- cyclo[CH2CH2CH2CH2CH] adsorbed on Mo/Si-terminated tetragonal MoSi2(110): rev-vdW-DF2 shortest bond from adsorbate C to surface Si 1.95 Å, longest C-C bond length within the adsorbate 1.55 Å
- CHC adsorbed on the Si-precovered (13.0 nm⁻²), Ni/Si-terminated (111) surface of NiSi, periodic surface cell of 1.16 square nanometres: rev-vdW-DF2 shortest bond from adsorbate C to surface Si 1.81 Å, C-C bond length within the adsorbate 1.47 Å, C-H bond length within the adsorbate 1.10 Å
- CH3CNCH2/CoSi2(110) with mixed Co/Si termination: rev-vdW-DF2 shortest bond from adsorbate C to surface Si 1.99 Å, shortest bond from adsorbate N to surface Si 1.79 Å, shortest bond from adsorbate C to surface Co 1.92 Å, C-H bond length within the adsorbate 1.10 Å, longest C-N bond length within the adsorbate 1.45 Å, C-C bond length within the adsorbate 1.50 Å
- CCC adsorbed on Si-terminated t-WSi2(112): rev-vdW-DF2 (remark: the surface itself rearranges) shortest bond from adsorbate C to surface Si 1.78 Å, shortest bond from adsorbate C to surface W 2.33 Å, longest C-C bond length within the adsorbate 1.36 Å
- Ni(EtCp)2 adsorbed on Si-terminated NiSi2(111): rev-vdW-DF2 shortest bond from adsorbate C to surface Si 1.99 Å, longest C-C bond length within the adsorbate 1.53 Å, longest Ni-C bond length within the adsorbate 2.16 Å
- CH3C(C)CH2* on Si-terminated Mo5Si3(110): rev-vdW-DF2 shortest bond from adsorbate C to surface Si 1.92 Å, shortest bond from adsorbate C to surface Mo 2.11 Å, longest C-C bond length within the adsorbate 1.53 Å, longest C-H bond length within the adsorbate 1.11 Å
- COH adsorbed on Si-terminated TaSi2(10-12): rev-vdW-DF2 shortest bond from adsorbate C to surface Si 1.91 Å, shortest bond from adsorbate C to surface Ta 2.17 Å, C-O bond length within the adsorbate 1.39 Å, O-H bond length within the adsorbate 0.98 Å
- CH3C(C)C(CH2)CH3 on CsCl-type RuSi(110) terminated by both Ru and Si: rev-vdW-DF2 shortest bond from adsorbate C to surface Si 1.85 Å, shortest bond from adsorbate C to surface Ru 2.06 Å, longest C-C bond length within the adsorbate 1.51 Å
- CCHCHCHC adsorbed on Si-terminated ZrSi2(021) (axes c < a < b): rev-vdW-DF2 shortest bond from adsorbate C to surface Si 1.85 Å, shortest bond from adsorbate C to surface Zr 2.22 Å, longest C-C bond length within the adsorbate 1.45 Å, longest C-H bond length within the adsorbate 1.10 Å
- CH3CHCHC adsorbed on Si-terminated NbSi2(10-12): rev-vdW-DF2 shortest bond from adsorbate C to surface Si 1.87 Å, shortest bond from adsorbate C to surface Nb 2.39 Å, longest C-C bond length within the adsorbate 1.52 Å, C-H bond length within the adsorbate 1.10 Å
- CHNH2 adsorbed on δ-Ni2Si(100) (b < a < c setting) with Ni termination: rev-vdW-DF2 shortest bond from adsorbate C to surface Si 1.87 Å, shortest bond from adsorbate C to surface Ni 1.98 Å, shortest bond from adsorbate N to surface Ni 2.03 Å, C-H bond length within the adsorbate 1.09 Å, C-N bond length within the adsorbate 1.40 Å, longest N-H bond length within the adsorbate 1.03 Å
- CH2NH2 adspecies on the Si termination of C54 TiSi2(111): rev-vdW-DF2 shortest bond from adsorbate C to surface Si 1.92 Å, shortest bond from adsorbate N to surface Ti 2.32 Å, C-H bond length within the adsorbate 1.10 Å, C-N bond length within the adsorbate 1.49 Å, longest N-H bond length within the adsorbate 1.03 Å